Simulation summary

* α-Li7VN4, mobile electrons: HSE06 with spin–orbit coupling Seebeck coefficient at 900 K (doping 1e+18 per cm³) -708 μV/K, Seebeck coefficient at 900 K (doping 1e+19 per cm³) -509 μV/K, Seebeck coefficient at 900 K (doping 1e+20 per cm³) -312 μV/K, Seebeck coefficient at 900 K (doping 1e+21 per cm³) -130 μV/K
* TiSnO4 (Cm), holes: r2SCAN with spin–orbit coupling Seebeck coefficient at 900 K (doping 1e+18 per cm³) 704 μV/K, Seebeck coefficient at 900 K (doping 1e+19 per cm³) 506 μV/K, Seebeck coefficient at 900 K (doping 1e+20 per cm³) 310 μV/K, Seebeck coefficient at 900 K (doping 1e+21 per cm³) 132 μV/K
* rock-salt LaSb (Fm-3m, no. 225), holes in the valence band: HSE06 with spin–orbit coupling Seebeck coefficient at 900 K (doping 1e+18 per cm³) -25 μV/K, Seebeck coefficient at 900 K (doping 1e+19 per cm³) -24 μV/K, Seebeck coefficient at 900 K (doping 1e+20 per cm³) -15 μV/K, Seebeck coefficient at 900 K (doping 1e+21 per cm³) 67 μV/K
* S2 Sb2 Se1 (R-3m, no. 166), mobile electrons: HSE06 with spin–orbit coupling Seebeck coefficient at 900 K (doping 1e+18 per cm³) -317 μV/K, Seebeck coefficient at 900 K (doping 1e+19 per cm³) -316 μV/K, Seebeck coefficient at 900 K (doping 1e+20 per cm³) -144 μV/K
* C8H16Au2N8Zn (C2/m), electrons: HSE06 with spin–orbit coupling Seebeck coefficient at 900 K (doping 1e+18 per cm³) -655 μV/K, Seebeck coefficient at 900 K (doping 1e+19 per cm³) -456 μV/K, Seebeck coefficient at 900 K (doping 1e+20 per cm³) -257 μV/K, Seebeck coefficient at 900 K (doping 1e+21 per cm³) -49 μV/K
* YAlO3 (Pnma), electrons: r2SCAN with spin–orbit coupling Seebeck coefficient at 900 K (doping 1e+18 per cm³) -772 μV/K, Seebeck coefficient at 900 K (doping 1e+19 per cm³) -574 μV/K, Seebeck coefficient at 900 K (doping 1e+20 per cm³) -377 μV/K, Seebeck coefficient at 900 K (doping 1e+21 per cm³) -192 μV/K
* K1 S2 Tb1 (R-3m, no. 166), mobile electrons: hybrid DFT (HSE06) Seebeck coefficient at 900 K (doping 1e+18 per cm³) -677 μV/K, Seebeck coefficient at 900 K (doping 1e+19 per cm³) -479 μV/K, Seebeck coefficient at 900 K (doping 1e+20 per cm³) -284 μV/K, Seebeck coefficient at 900 K (doping 1e+21 per cm³) -116 μV/K
* Cu1 Nd1 O8 W2 (P-1, no. 2), mobile electrons: r2SCAN with spin–orbit coupling Seebeck coefficient at 900 K (doping 1e+18 per cm³) -730 μV/K, Seebeck coefficient at 900 K (doping 1e+19 per cm³) -538 μV/K, Seebeck coefficient at 900 K (doping 1e+20 per cm³) -340 μV/K, Seebeck coefficient at 900 K (doping 1e+21 per cm³) -149 μV/K
* AgInS2 (R-3m), holes: HSE06 with spin–orbit coupling Seebeck coefficient at 900 K (doping 1e+18 per cm³) 260 μV/K, Seebeck coefficient at 900 K (doping 1e+19 per cm³) 576 μV/K, Seebeck coefficient at 900 K (doping 1e+20 per cm³) 395 μV/K, Seebeck coefficient at 900 K (doping 1e+21 per cm³) 203 μV/K
* Mg2 P4 Si1 Sn1 (I-4, no. 82), holes in the valence band: r2SCAN with spin–orbit coupling Seebeck coefficient at 900 K (doping 1e+18 per cm³) 778 μV/K, Seebeck coefficient at 900 K (doping 1e+19 per cm³) 580 μV/K, Seebeck coefficient at 900 K (doping 1e+20 per cm³) 383 μV/K, Seebeck coefficient at 900 K (doping 1e+21 per cm³) 193 μV/K
* La1 Mg1 Nb1 O6 Sr1 (I-4, no. 82), holes in the valence band: HSE06 with spin–orbit coupling Seebeck coefficient at 900 K (doping 1e+18 per cm³) 863 μV/K, Seebeck coefficient at 900 K (doping 1e+19 per cm³) 664 μV/K, Seebeck coefficient at 900 K (doping 1e+20 per cm³) 466 μV/K, Seebeck coefficient at 900 K (doping 1e+21 per cm³) 270 μV/K
* weberite-type Ag2MgInF7, mobile electrons: r2SCAN with spin–orbit coupling Seebeck coefficient at 900 K (doping 1e+18 per cm³) -553 μV/K, Seebeck coefficient at 900 K (doping 1e+19 per cm³) -356 μV/K, Seebeck coefficient at 900 K (doping 1e+20 per cm³) -171 μV/K
* Na1 Si1 (C2/c, no. 15), mobile electrons: r2SCAN with spin–orbit coupling Seebeck coefficient at 900 K (doping 1e+18 per cm³) -715 μV/K, Seebeck coefficient at 900 K (doping 1e+19 per cm³) -518 μV/K, Seebeck coefficient at 900 K (doping 1e+20 per cm³) -323 μV/K, Seebeck coefficient at 900 K (doping 1e+21 per cm³) -141 μV/K
* Al1 Ba2 Li1 S4 (P2_1/m, no. 11), mobile electrons: HSE06 with spin–orbit coupling Seebeck coefficient at 900 K (doping 1e+18 per cm³) -553 μV/K, Seebeck coefficient at 900 K (doping 1e+19 per cm³) -356 μV/K, Seebeck coefficient at 900 K (doping 1e+20 per cm³) -171 μV/K
* β-MoGe2 (I4/mmm, no. 139), mobile electrons: r2SCAN with spin–orbit coupling (remark: The undoped crystal's own electrons and holes change the coefficient by 10 μV/K or more up to 10²¹ per cm³ at 300 K, up to 10²¹ at 600 K and up to 10²¹ at 900 K, and the second set's often at heavier doping and lower temperature too. Those values hang on the overlap, and on giving electrons and holes the same relaxation time. HSE06 gives these bands no gap) Seebeck coefficient at 900 K (doping 1e+18 per cm³) -32 μV/K, Seebeck coefficient at 900 K (doping 1e+19 per cm³) -33 μV/K, Seebeck coefficient at 900 K (doping 1e+20 per cm³) -36 μV/K, Seebeck coefficient at 900 K (doping 1e+21 per cm³) -58 μV/K
* orthorhombic MgB12C2, holes in the valence band: r2SCAN with spin–orbit coupling Seebeck coefficient at 900 K (doping 1e+18 per cm³) 752 μV/K, Seebeck coefficient at 900 K (doping 1e+19 per cm³) 554 μV/K, Seebeck coefficient at 900 K (doping 1e+20 per cm³) 361 μV/K, Seebeck coefficient at 900 K (doping 1e+21 per cm³) 195 μV/K
* Cd1 Mg1 Se4 Zn2 (I-42m, no. 121), holes in the valence band: HSE06 with spin–orbit coupling Seebeck coefficient at 900 K (doping 1e+18 per cm³) 693 μV/K, Seebeck coefficient at 900 K (doping 1e+19 per cm³) 495 μV/K, Seebeck coefficient at 900 K (doping 1e+20 per cm³) 302 μV/K, Seebeck coefficient at 900 K (doping 1e+21 per cm³) 138 μV/K
* Bi3 In1 S6 (Cmc2_1, no. 36), mobile electrons: r2SCAN with spin–orbit coupling (remark: The undoped crystal's own electrons and holes change the coefficient by 10 μV/K or more up to 10¹⁸ per cm³ at 900 K, and the second set's often at heavier doping and lower temperature too. Those values hang on the gap, and on giving electrons and holes the same relaxation time. r2SCAN usually makes a gap too narrow. HSE06 gives these bands a gap of 1.46 eV) Seebeck coefficient at 900 K (doping 1e+18 per cm³) -551 μV/K, Seebeck coefficient at 900 K (doping 1e+19 per cm³) -499 μV/K, Seebeck coefficient at 900 K (doping 1e+20 per cm³) -304 μV/K, Seebeck coefficient at 900 K (doping 1e+21 per cm³) -115 μV/K
* Ga5 La3 O14 Si1 (P3, no. 143), holes in the valence band: HSE06 with spin–orbit coupling (remark: The holes are so heavy that they may hop rather than move in bands, which the calculation assumes) Seebeck coefficient at 900 K (doping 1e+18 per cm³) 850 μV/K, Seebeck coefficient at 900 K (doping 1e+19 per cm³) 652 μV/K, Seebeck coefficient at 900 K (doping 1e+20 per cm³) 453 μV/K, Seebeck coefficient at 900 K (doping 1e+21 per cm³) 256 μV/K
* Ca1 H1 Na1 O4 Si1 (P2_1, no. 4), mobile electrons: r2SCAN with spin–orbit coupling Seebeck coefficient at 900 K (doping 1e+18 per cm³) -541 μV/K, Seebeck coefficient at 900 K (doping 1e+19 per cm³) -344 μV/K, Seebeck coefficient at 900 K (doping 1e+20 per cm³) -161 μV/K
* La2HfN2S2 (I4/mmm), electrons: r2SCAN with spin–orbit coupling (remark: The undoped crystal's own electrons and holes change the coefficient by 10 μV/K or more up to 10¹⁸ per cm³ at 900 K, and the second set's often at heavier doping and lower temperature too. Those values hang on the gap, and on giving electrons and holes the same relaxation time. r2SCAN usually makes a gap too narrow. HSE06 gives these bands a gap of 1.62 eV) Seebeck coefficient at 900 K (doping 1e+18 per cm³) -607 μV/K, Seebeck coefficient at 900 K (doping 1e+19 per cm³) -438 μV/K, Seebeck coefficient at 900 K (doping 1e+20 per cm³) -250 μV/K, Seebeck coefficient at 900 K (doping 1e+21 per cm³) -115 μV/K
* Ag1 P1 Sr1 (P6_3/mmc, no. 194), holes in the valence band: HSE06 with spin–orbit coupling Seebeck coefficient at 900 K (doping 1e+18 per cm³) 481 μV/K, Seebeck coefficient at 900 K (doping 1e+19 per cm³) 332 μV/K, Seebeck coefficient at 900 K (doping 1e+20 per cm³) 154 μV/K
* F1 Nb1 O4 Zr1 (P222_1, no. 17), holes in the valence band: r2SCAN with spin–orbit coupling Seebeck coefficient at 900 K (doping 1e+18 per cm³) 802 μV/K, Seebeck coefficient at 900 K (doping 1e+19 per cm³) 604 μV/K, Seebeck coefficient at 900 K (doping 1e+20 per cm³) 407 μV/K, Seebeck coefficient at 900 K (doping 1e+21 per cm³) 216 μV/K
* Ca5P8 (C2/m), holes: r2SCAN with spin–orbit coupling Seebeck coefficient at 900 K (doping 1e+18 per cm³) 705 μV/K, Seebeck coefficient at 900 K (doping 1e+19 per cm³) 512 μV/K, Seebeck coefficient at 900 K (doping 1e+20 per cm³) 317 μV/K, Seebeck coefficient at 900 K (doping 1e+21 per cm³) 145 μV/K
* Sc4Se5S (C2/m), electrons: HSE06 with spin–orbit coupling Seebeck coefficient at 900 K (doping 1e+18 per cm³) -112 μV/K, Seebeck coefficient at 900 K (doping 1e+19 per cm³) -221 μV/K, Seebeck coefficient at 900 K (doping 1e+20 per cm³) -180 μV/K
* F1 O3 V1 Zn1 (P2_1/m, no. 11), mobile electrons: r2SCAN with spin–orbit coupling (remark: The electrons are so heavy that they may hop rather than move in bands, which the calculation assumes) Seebeck coefficient at 900 K (doping 1e+18 per cm³) -863 μV/K, Seebeck coefficient at 900 K (doping 1e+19 per cm³) -665 μV/K, Seebeck coefficient at 900 K (doping 1e+20 per cm³) -467 μV/K, Seebeck coefficient at 900 K (doping 1e+21 per cm³) -271 μV/K
* CsCa(CO3)F (P-62m), electrons: HSE06 with spin–orbit coupling Seebeck coefficient at 900 K (doping 1e+18 per cm³) -558 μV/K, Seebeck coefficient at 900 K (doping 1e+19 per cm³) -361 μV/K, Seebeck coefficient at 900 K (doping 1e+20 per cm³) -174 μV/K, Seebeck coefficient at 900 K (doping 1e+21 per cm³) -29 μV/K
* ilmenite-type CuVO3 (R-3, no. 148), mobile electrons: r2SCAN with spin–orbit coupling (remark: The undoped crystal's own electrons and holes change the coefficient by 10 μV/K or more up to 10¹⁹ per cm³ at 600 K and up to 10²⁰ at 900 K, and the second set's often at heavier doping and lower temperature too. Those values hang on the gap, and on giving electrons and holes the same relaxation time. r2SCAN usually makes a gap too narrow. HSE06 gives these bands a gap of 1.43 eV) Seebeck coefficient at 900 K (doping 1e+18 per cm³) -110 μV/K, Seebeck coefficient at 900 K (doping 1e+19 per cm³) -142 μV/K, Seebeck coefficient at 900 K (doping 1e+20 per cm³) -330 μV/K, Seebeck coefficient at 900 K (doping 1e+21 per cm³) -280 μV/K
* As2 Mg1 Zn2 (P-3m1, no. 164), mobile electrons: HSE06 with spin–orbit coupling Seebeck coefficient at 900 K (doping 1e+18 per cm³) -335 μV/K, Seebeck coefficient at 900 K (doping 1e+19 per cm³) -376 μV/K, Seebeck coefficient at 900 K (doping 1e+20 per cm³) -205 μV/K, Seebeck coefficient at 900 K (doping 1e+21 per cm³) -81 μV/K
* Ca1 Lu2 O4 (Fd-3m, no. 227), holes in the valence band: HSE06 with spin–orbit coupling Seebeck coefficient at 900 K (doping 1e+18 per cm³) 858 μV/K, Seebeck coefficient at 900 K (doping 1e+19 per cm³) 659 μV/K, Seebeck coefficient at 900 K (doping 1e+20 per cm³) 461 μV/K, Seebeck coefficient at 900 K (doping 1e+21 per cm³) 262 μV/K
* Zn2SnGeAs4 (I-4), holes: r2SCAN with spin–orbit coupling (remark: The undoped crystal's own electrons and holes change the coefficient by 10 μV/K or more up to 10¹⁸ per cm³ at 600 K and up to 10¹⁹ at 900 K, and the second set's often at heavier doping and lower temperature too. Those values, of which some even have their sign reversed, hang on the gap, and on giving electrons and holes the same relaxation time. r2SCAN usually makes a gap too narrow. HSE06 gives these bands a gap of 0.82 eV) Seebeck coefficient at 900 K (doping 1e+18 per cm³) -55 μV/K, Seebeck coefficient at 900 K (doping 1e+19 per cm³) 375 μV/K, Seebeck coefficient at 900 K (doping 1e+20 per cm³) 246 μV/K, Seebeck coefficient at 900 K (doping 1e+21 per cm³) 106 μV/K
* C6H10N3O6PZn (P-1, no. 2), holes in the valence band: r2SCAN with spin–orbit coupling (remark: The holes are so heavy that they may hop rather than move in bands, which the calculation assumes) Seebeck coefficient at 900 K (doping 1e+18 per cm³) 772 μV/K, Seebeck coefficient at 900 K (doping 1e+19 per cm³) 574 μV/K, Seebeck coefficient at 900 K (doping 1e+20 per cm³) 375 μV/K, Seebeck coefficient at 900 K (doping 1e+21 per cm³) 170 μV/K